Simulation summary

Formula & Symmetry & System & Functional & Remark & Result \\
\hline
MnFeSn2 & P4/mmm & - & PET-OMat-S (machine-learned potential) & not the ground state & elastic stiffness constant C44 27.12 GPa; ν_VRH 0.372; polycrystalline longitudinal elastic wave velocity vl 4.336 km s⁻¹; transverse sound velocity vt of the polycrystalline aggregate 1.957 km s⁻¹; ΘD (elastic) 263.5 K \\
Cs2PbTe2 & Ibam & - & GGA-PBEsol & doubtful & average electron effective mass 1.24 m0 \\
Ti3Rh4Ni & P4/mmm & - & MS1 & doubtful: the average over energy may be far from the value at the Fermi level itself, and can even change the other way & mean density of states in a window of roughly ±0.2 eV centred on EF 0.521 states/eV per atom \\
ZrPd5Ga & P4/mmm & - & PET-OMat-S (machine-learned potential) & - & atomic volume 17 A^3/atom \\
PdAuSb2 & P-3m1 & - & mBEEF & - & mean density of states in a window of roughly ±0.2 eV centred on EF 0.392 states/eV per atom; average vF 7.991 10⁵ m/s \\
Cu3AsSe4 & P-43m & -1% [001] uniaxial strain & MVS & - & mean density of states in a window of roughly ±0.2 eV centred on EF 0.301 states/eV per atom \\
Sr4Pt3P & Pmm2 & - & r2SCAN+rVV10 & - & formation enthalpy -0.9 eV/atom \\
orthorhombic MnAl6 & - & -0.8% [010] uniaxial strain & r2SCAN meta-GGA & - & mean density of states in a window of roughly ±0.4 eV centred on EF 0.304 states/eV per atom; strain energy 0.576 meV/atom; uniaxial stress (+ tensile, − compressive) -1.526 GPa \\
ScSnF5 & Immm & - & PET-MAD-S 1.6 (machine-learned potential) & - & VRH shear modulus G 21.36 GPa; Hill-averaged Young's modulus 58.22 GPa; ν_VRH 0.363; polycrystalline longitudinal elastic wave velocity vl 5.300 km s⁻¹; transverse sound velocity vt of the polycrystalline aggregate 2.458 km s⁻¹; ΘD (elastic) 318.3 K \\
Ca5Cd4Al & P4/mmm & - & GGA-PBEsol & - & minimum optical phonon frequency ω_min at the Γ point (imaginary modes negative) 46.74 cm-1 \\
LaHfSbO6 & P312 & +1% equibiaxial strain in (11-20), other strain components zero & r2SCAN meta-GGA & - & average nearest-neighbour interatomic distance 2.063 Å; min. Sb–1NN distance 1.998 Å; first-shell Sb bond distance (max.) 2.002 Å \\
MnCo4Ni & P2/m & - & r2SCAN meta-GGA & - & D_calc 8.589 g/cm^3; average nearest-neighbour interatomic distance 2.459 Å; a-axis length 4.276 Å; b lattice parameter 2.574 Å; length of lattice vector c 6.144 Å; interaxial angle β in the conventional cell 92.75 ° \\